Zr substituting for Mo in free-standing monolayer 2H-MoSe2
functional: HSE06
remark: such values missed their lab check
transition level above valence band (+1/0): -0.02 eV
transition level below conduction band (+1/0): 2.00 eV
transition level relative to the vacuum level (+1/0): -5.75 eV
transition level above valence band (0/-1): 0.74 eV
transition level below conduction band (0/-1): 1.23 eV
transition level relative to the vacuum level (0/-1): -4.98 eV

an extra In atom in amorphous SiOCN with 11% H, mean over cells' lowest sites
functional: r²SCAN+rVV10 on r²SCAN geometries
remark: not checked against measurements; the glass is a bond-switching model; charge or spin leaves the guest in some cells; inside a band
transition level above valence band (+3/+2): -0.92 eV
transition level above valence band (+2/+1): -0.49 eV